Simulation summary

diamond cubic Si, Zn–Al complex (Zn_Si–Al_Si), spin magnetic moments of 1 and 0 μB in charge states 0 and -1, respectively by DD-r2SCAN (remark: depends on the cell's size) => (−1/0) level relative to the valence band maximum 0.20 eV, (−1/0) level's depth below the conduction band minimum 0.95 eV
addition of H2O to aqueous [As(C2H4NO2)(OH)2] with loss of H⁺ to form [As(C2H4NO2)(OH)3]⁻, ligand, in any protonation state: glycinate by DLPNO-CCSD(T)/CBS//B3LYP-D4 plus ωB97M-V/SMD solvation with no outer waters and a literature proton hydration energy (remark: the same calculation in ωB97M-V/SMD missed its lab check; the method's mean absolute error on like measurements is 4.4 log units) => pKa (25 °C) 10.5
4H-SiC, Re-for-Si substitution (Re_Si), 4H polytype, charge 0, spin 1/2, on the hexagonal site of Si, about Cs symmetry, nucleus: Re with 4 C at 2.00 to 2.01 Å, part of the defect and with the most spin by r2SCAN on HSE06 geometries (remark: a mean over unlike nuclei or directions) => net spin within the atom's Voronoi cell 0.714 electrons
a-InGaZnO4 obtained at a quenching rate of 3 K ps⁻¹, O atom (bonded to 1 In and 2 Ga; 2.98 Å from the defect) at an O vacancy with one H 2.1 Å away (charge -1; as H on metal; the missing O was bonded to 2 In, 1 Ga and 1 Zn; the metals nearest to the vacant site are In at 1.3 Å, In at 2.1 Å, Ga at 2.3 Å, Zn at 2.7 Å and Ga at 3.4 Å) by r²SCAN (remark: such values missed their lab check; a learned potential made the glass; metals trap two of the electrons, and in HSE06 such forms are almost never as stable as charge +1) => ¹⁷O C_Q 3.81 MHz, η (EFG) 0.45
the reaction Pt(CH3)2(CO)2(g) + 7 H2O2(g) → Pt(s) + 2 CO2(g) + 2 CO(g) + 10 H2O(g) by ωB97M(2) with measured sublimation enthalpies (remark: the same calculation in ωB97M-V missed its lab check) => Δ_rH(298 K) -23.10 eV
one H₂O impurity, intact or dissociated to a hydroxyl pair, in a-In-Zn-O (In:Zn = 2:1), at a site beside a void where it rests at charge 0 as two hydroxyls, with O bonded to In at 2.26 Å, In at 2.27 Å, In at 2.31 Å, and O bonded to Zn at 1.99 Å, In at 2.18 Å, Zn at 2.25 Å by DD-PBE0 (remark: a learned potential made the glass; not checked against measurements, and a related check on crystals missed; one site in one model) => relative energy of the two-OH form (intact molecule taken as zero) -0.92 eV
diffusion of the pair of substitutional P and a vacancy on Ni sites along the (011) twin boundary in MnP-type NiSi by RPBE (remark: not checked against measurements; a path might leave an antisite behind; the defect's lowest form includes an antisite, and might come apart) => lowest activation energy for migration along the boundary minus that in the bulk -0.17 eV, migration barrier in the easiest direction minus the bulk's, plus the segregation energy -0.71 eV
aqueous deprotonation reaction [Ba(C4H5O6)(H2O)8]⁺ → [Ba(C4H4O6)(H2O)6] + H⁺ + 2 H2O, ligand, in any protonation state: L-tartrate by PBE0-D3(BJ)/SMD//B3LYP-D4 with 12 explicit outer waters (remark: the same calculation in ωB97M-V/SMD missed its lab check; the method's mean absolute error on like measurements is 2.2 log units) => pKa (25 °C) -1.5
surface reaction Al(CH3)3(ads) + MoF5(ads) → Al(CH3)3F(ads) + MoF4(ads) on Mo(110) by RPBE//rev-vdW-DF2 (remark: this method puts whole depositions too far uphill) => ΔE_r (each adsorbed species calculated separately) -0.47 eV
oxidation by CH3C(O)OOH(aq) of the Si-C bond of the Si(OSiH3)2(OH)-CH3 cluster, a model of low-k organosilicate, multistep oxidation in 1 M etchant with 3 extra explicit solvent waters by ωB97M-V/C-PCM//B3LYP-D4 (remark: this method missed its lab check; probably too high, as this functional overestimates saddles with a long O-O bond) => Gibbs energy of the second transition state relative to the separated reactants (C-O forms, Si-C breaks, O-O breaks and 3 H transfers, 25 °C) 168.1 kJ/mol
zinc-blende GeSi (F-43m), Cr on Ge's site, ordered model, charge -1, 3 unpaired electrons, no free-carrier scattering by r2SCAN + T-matrix and Boltzmann transport (remark: this method missed its lab check on dopants that give free carriers; leaves out scattering by the defect's spin or reorientation; rough, as its electronic state depends on the k-points; the real, disordered material conducts heat much less well) => defect density threshold for 10% suppression of κ_ph at T = 300 K 5.2e+17 cm⁻³, defect density threshold for 50% suppression of κ_ph at T = 300 K 1.3e+19 cm⁻³
bare Pd(111), N atom (bonded to 2 C and Si, and to Pd of the surface; one of 2 alike) of intact adsorbed SiMe2(NMe2)2, coverage 0.95 per nm² by r2SCAN ΔSCF on r2SCAN+rVV10 geometries (remark: not checked against measurements) => vacuum-referenced N 1s binding-energy shift (work function of the adsorbate-free surface added) vs. gas-phase SiMe2(NMe2)2 (N bonded to 2 C and Si) 0.76 eV, initial-state part of the N 1s shift (relative to N bonded to 2 C and Si in gaseous SiMe2(NMe2)2, after adding the adsorbate-free surface's work function) 3.33 eV, final-state (screening) part of the N 1s shift (relative to N bonded to 2 C and Si in gaseous SiMe2(NMe2)2, after adding the adsorbate-free surface's work function) -2.57 eV
gaseous AlCl2(OH), name: dichloro(hydroxo)aluminium by binary-encounter-Bethe (BEB) theory on G0W0 levels//ωB97X-D3(BJ) (remark: this method missed its lab check) => total electron-impact ionization cross section at the peak 10.9 Å²
F-adsorbed Ag(100) (θ = 9.0 F/nm², initially adsorbate-free surface), removal of one surface atom as Ag(g), cell area 1.33 nm² by RPBE//r2SCAN+rVV10 (remark: not checked against measurements; an upper bound) => ΔE_removal at the most favorable site found, with any ligands drawn from the surface 2.17 eV
2H-WSe2 (P63/mmc), N on Se's site next to a vacancy of Se, 2H polytype, at the measured lattice, charge -1, C1 symmetry, local vibrational mode: the 2nd highest of 4 by r²SCAN (remark: the ground state's spin is unsure) => kinetic energy distribution (KED) fraction for the N atom in the defect 0.95, squared amplitude of the normalized mass-weighted eigenvector on a W atom 1.99 Å from the defect N 0.03, vibration angle of the defect's N atom with respect to the c-axis 26 degrees
ruthenium segregated at the Ir(111)∥N-terminated wz-AlN(000-1) coincidence interface, one impurity atom per 0.77 nm², near-coincidence match of 4:3 surface cells, in-plane rotation 30°, misfit accommodated by straining AlN 1% and 1% by PBEsol (remark: the same calculation in r2SCAN missed its lab check; an idealized interface, with no sites tried inside the AlN; the fracture surfaces are metastable) => change in ideal work of separation per segregant atom, Rice-Wang thermodynamic model, segregant on the Ir fracture surface (negative if embrittling) -0.04 eV